Computed values

1. gaseous SiCl3I, name: trichloroiodosilane: G0W0@ωB97X-D3(BJ)//ωB97X-D3(BJ) binding energy of occupied level 1, counted from the highest, with levels of like energy grouped 10.5 eV, binding energy of occupied level 2, counted from the highest, with levels of like energy grouped 11.9 eV, binding energy of occupied level 3, counted from the highest, with levels of like energy grouped 12.1 eV, binding energy of occupied level 4, counted from the highest, with levels of like energy grouped 12.6 eV, binding energy of occupied level 5, counted from the highest, with levels of like energy grouped 13.2 eV, binding energy of occupied level 6, counted from the highest, with levels of like energy grouped 14.4 eV
2. reaction Al(C2H5)3* + RuF5* → Al(C2H5)3F* + RuF4* on the Al/Ru-terminated RuAl(110) surface: harmonic transition-state theory on rev-vdW-DF2 (remark: this method missed its lab check on barriers; a bond is so stretched that an adsorbate may be little more than its pieces; further bonds break past the saddle) base-10 logarithm of the per-site reverse rate constant in s⁻¹ at 300 °C and unit coverages -2.7
3. beta-Si3N4, Ag incorporated on the Si sublattice (Ag_{Si}), charge 0, spin 3/2, about Cs symmetry, nucleus: Ag with 4 N at 1.97 to 2.05 Å, part of the defect, 1.97 Å from the atom with the most spin: hybrid DFT (HSE06) (remark: transition-metal guests' couplings missed their lab check; the orbital term is left out, and may be large) b(¹⁰⁷Ag) (A∥ = a + 2b) -6.18 MHz
4. rutile GeO2, Ir incorporated on the Ge sublattice (Ir_{Ge}), charge +1, spin 1, about D2h symmetry, nucleus: Ge with 6 O at 1.85 to 1.92 Å, 2.94 Å from the atom with the most spin, mean of 2 alike: DD-PBE0 on HSE06 geometries (remark: the isotropic part lacks core polarization) isotropic ⁷³Ge hyperfine constant 3.31 MHz, ⁷³Ge anisotropic hf coupling A_aniso (A∥ = A_iso + 2A_aniso) 0.06 MHz